{"formula": "CHCHC* → CHC* + CH* on Mo(321)", "xc": "harmonic transition-state theory on optB88-vdW//rev-vdW-DF2", "remark": "the same calculation in rev-vdW-DF2 missed its lab check on barriers", "log10 of the forward rate constant in s⁻¹ (200 °C)": 2.9, "log10 of the forward rate constant in s⁻¹ (300 °C)": 4.7, "log10 of the forward rate constant in s⁻¹ (400 °C)": 6.0, "log10 of the backward rate constant in s⁻¹ (300 °C, per site at unit coverages)": 1.3}
{"formula": "surface dissociation step AlCl3* + * → AlCl2* + Cl* on Al/Ir-terminated IrAl(110)", "xc": "harmonic transition-state theory on r2SCAN+rVV10//rev-vdW-DF2", "remark": "the same calculation in rev-vdW-DF2 missed its lab check on barriers; the saddle is mainly another motion than the bond's breaking", "log10 of the forward rate constant in s⁻¹ (200 °C)": 11.1, "log10 of the forward rate constant in s⁻¹ (300 °C)": 11.4, "log10 of the forward rate constant in s⁻¹ (400 °C)": 11.6, "log10 of the backward rate constant in s⁻¹ (300 °C, per site at unit coverages)": 10.7, "log10 of the reaction probability per collision from the gas (300 °C)": 0.0}
{"formula": "HCN* → CH* + N* on Ir(111) precovered with 5.8 × 10¹⁴ CH cm⁻²", "case": "cell cross-section 1.03 nm^2", "xc": "harmonic transition-state theory on r2SCAN+rVV10//rev-vdW-DF2", "remark": "the same calculation in rev-vdW-DF2 missed its lab check on clean surfaces' barriers", "log10 of the forward rate constant in s⁻¹ (200 °C)": -0.6, "log10 of the forward rate constant in s⁻¹ (300 °C)": 1.7, "log10 of the forward rate constant in s⁻¹ (400 °C)": 3.3, "log10 of the backward rate constant in s⁻¹ (300 °C, per site at unit coverages)": -3.1, "log10 of the reaction probability per collision from the gas (300 °C, if the layer doesn't block it)": -5.5}
{"formula": "reaction CH3C* → CH3* + C* on Si-terminated hexagonal MoSi2(10-11)", "xc": "harmonic transition-state theory on RPBE//rev-vdW-DF2", "log10 of the forward rate constant in s⁻¹ (200 °C)": -7.6, "log10 of the forward rate constant in s⁻¹ (300 °C)": -4.0, "log10 of the forward rate constant in s⁻¹ (400 °C)": -1.5, "log10 of the backward rate constant in s⁻¹ (300 °C, per site at unit coverages)": -5.6}